Computed values

r2SCAN gives cubic Zr3TiCu2 [Fd-3m] a formation enthalpy of -0.08 eV atom⁻¹. r2SCAN gives the (110) surface of orthorhombic TbFeAl [Amm2] a surface energy of 1.40 J/m^2. PBEsol predicts that the (0001) surface of hexagonal VGe2 (vanadium digermanide) [P6222] has a vacuum work function of 4.36 eV. r2SCAN predicts that the (212) surface of ZrZnAl2 [P4/mmm] has a vacuum work function of 4.15 eV. r2SCAN gives tetragonal La4Bi2Te [I4/mmm] (remark: the magnetic order is undecided) a highest magnetic moment on any atom of 0.16 Bohr magnetons, a magnetisation μ0M of 0.01 T, an abs(P(EF)) of 8 % and a min(E_non-FM) − EFM of 1 meV per magnetic atom. r2SCAN predicts that Heusler MgNi2In has a volume per atom of 14.3 Å³/atom. r2SCAN gives the (001) surface of orthorhombic K3Au5Pb [Imma] a surface energy of 0.43 J/m^2. r2SCAN gives the (110) surface of cubic MgB12 (magnesium dodecaboride) [Fm-3m] (remark: perhaps lowered by a distortion) a surface energy of 2.99 J/m^2. evGW0 gives CoNbO4 [C2/m] a computed energy band gap of 2.19 eV. r2SCAN predicts that Fe2Zn5 [C2/m] has a shear modulus of 43 GPa and a Young's modulus of 114 GPa. r2SCAN predicts that the (131) surface of monoclinic Sc3Bi2Te [C2/m] (remark: on (131), O next to Sc, H to Bi and Sc) has a kinetic barrier to dissociation of surface-bound H2O with the r2SCAN meta-GGA of 1.02 eV, a kinetic barrier to dissociative adsorption of H2O gas with the r2SCAN meta-GGA of 0.16 eV and a TS energy for H2O bond scission calculated with the r2SCAN meta-GGA of 0.163 eV. r²SCAN, against HSE06's band edges gives Ni on B's site in AgHg2BS4 [Pmn21] a donor ionisation energy (EC − ED) of 1.19 eV, an acceptor energy level EA measured from the top of the valence band of 0.93 eV and an ionisation energy of the defect's deepest level with respect to the closer band edge of 0.71 eV. r²SCANh gives monoclinic Zn16Se15Cl [Cm] a theoretical density of 5.09 g/cm³ and an E_compound − E_competing phases of 70 meV per atom. r²SCAN+rVV10 gives orthorhombic Ni8Zn [Immm] (elements: metals) a formation energy E_f of the most favorable swap defect between two different elements of -0.17 eV. LDA predicts that the (100) surface of HgZn3Se4 [P-43m] has a surface energy of 0.59 J/m^2. r²SCAN+rVV10 predicts that rhombohedral ZnMnO3 [R-3] has a theoretical density of 5.80 g/cm³, an E_compound − E_competing phases of 3 meV per atom and an E_coh of 4.69 eV atom⁻¹. r2SCAN gives cubic Y3ZrO [Pm-3m] a magnetization M of 0.00 μ_B/atom. r²SCAN+rVV10 gives rhombohedral RbCeTe2 [R-3m] a highest magnetic moment on any atom of 1.04 Bohr magnetons, a magnetisation μ0M of 0.00 T and a min(E_non-FM) − EFM of -1 meV per magnetic atom. r2SCAN predicts that orthorhombic ZrTaSi [Pnma] has a formation enthalpy of -0.78 eV atom⁻¹. optB86b-vdW gives Ta2ReS6 [Cm] an exfoliation energy per unit area of 27.6 meV/Å². r2SCAN gives orthorhombic Zr5B6 [Cmmm] a formation enthalpy of -0.82 eV atom⁻¹. r2SCAN predicts that rhombohedral Mg3ZnO4 [R-3m] has a magnetization M of 0.00 μ_B/atom. r2SCAN gives the (101) surface of triclinic Ag16Ga8B8OS31 [P1] a surface energy of 0.31 J/m^2. r2SCAN gives anti-Th3P4-type La4Sb3 a bulk modulus K of 58 GPa. r2SCAN gives a neutral vacancy on the manganese sublattice in cubic Mn24Al5 [I-43m] a ΔM_tot per vacancy of 1.86 Bohr magnetons. HSE06 predicts that trigonal Dy2O3 (dysprosium(III) oxide) [P-3m1] (remark: 4f levels left out) has a computed smallest direct band-gap energy Eg,dir of 5.93 eV. Measurements on Dy2O3 (Ia-3) find a band gap of 5.0 eV. r²SCAN+rVV10 gives monoclinic Cd4SiSe6 [Cc] a theoretical density of 5.52 g/cm³, an E_compound − E_competing phases of -15 meV per atom and an E_coh of 3.07 eV atom⁻¹. When it is measured, the density is 5.52 g/cm³ (α, monoclinic, experimental density). r2SCAN gives a calcium interstitial defect in trigonal Mn2Fe(CN)6 (manganese(II) ferrocyanide) [P-31m] (remark: with one Mn atom pushed out of its site) a voltage on addition of one Ca atom of 0.57 V and a ΔV on adding one Ca atom of 19.4 Å3. r²SCAN with independent particles and HSE06's gap, at long wavelengths predicts that Ca3TeO6 [P21/c] (gap: HSE06, wavelength: 589, thickness: 500) has a static refractive index in the independent-particle approximation of 1.82 and a long-wavelength birefringence in the independent-particle approximation of 0.017. HSE06 gives cubic NaCa4B3N6 [Im-3m] a computed energy band gap of 3.20 eV. r2SCAN predicts that tetragonal CsNaTe [P4/nmm] has a shear modulus of 8 GPa and a Young's modulus of 20 GPa. HSE06 predicts that Al8C32PN15H32Br24 [P1] has a computed energy gap including spin-orbit interaction of 3.32 eV.